Calculated properties

1. CuMg2IrO6 [P21/c]: r2SCAN+U largest local moment 1.03 μB, saturation magnetization 0.00 T
2. monoclinic Na3Cu2FeO6 [#12]: r2SCAN+U largest local moment 4.01 μB, saturation magnetization 0.00 T, energy of the lowest non-ferromagnetic order relative to the ferromagnetic state -2 meV per magnetic atom